Calculated properties

Formula & Space group & Functional & DOS at the Fermi level [per eV per atom] \\
\hline
AuPtLaSr & Amm2 & r2SCAN meta-GGA & 0.72 \\
Sc2VGaC & P4/mmm & r2SCAN meta-GGA & 0.29 \\
Rh6Ir2Zn & C2/m & r2SCAN meta-GGA & 1.19 \\
Fe2Pd8Au & Immm & r2SCAN meta-GGA & 0.46 \\
Y5Si4 & P2_1/c & r2SCAN meta-GGA & 0.44 \\
TiMo & Pmmn & r2SCAN meta-GGA & 0.94 \\
InAu6Sb & P4/mmm & r2SCAN meta-GGA & 0.33 \\
SnLa4Te2S & Imma & r2SCAN+rVV10 & 0.45 \\
Al2GaMgSr & Imm2 & r2SCAN meta-GGA & 0.24 \\
InNi2Dy2 & Cmmm & r2SCAN meta-GGA & 0.53 \\
Ta5Nb & Cmmm & r2SCAN meta-GGA & 1.27 \\
RhMo2Ti5 & Pbam & r2SCAN meta-GGA & 0.74 \\
Pd7GeAs2 & I4/mmm & r2SCAN meta-GGA & 0.33 \\
SnPd2SrSi & P4/nmm & r2SCAN meta-GGA & 0.47 \\
SnSrS2F & P4/nmm & r2SCAN meta-GGA & 0.18 \\
Al4Pd3ScLa2 & P-4m2 & r2SCAN meta-GGA & 0.78 \\
CrAuSn4 & P4/mcc & r2SCAN meta-GGA & 0.39 \\
Ag7Ca3Ge4 & Imm2 & r2SCAN meta-GGA & 0.27 \\
RuFe2Ti3 & P4/mmm & r2SCAN meta-GGA & 0.37 \\
ordered NbW0.2Mo0.8 & P4/mmm & r2SCAN meta-GGA & 0.57 \\
Ga5Au3Ba2 & Ibam & r2SCAN meta-GGA & 0.45 \\
Ru5Nb2Si & Pbam & r2SCAN meta-GGA & 0.54 \\
In6Mg6La & Immm & r2SCAN meta-GGA & 0.32 \\
Mn6Ga2CN & Fm-3m & r2SCAN meta-GGA & 0.28 \\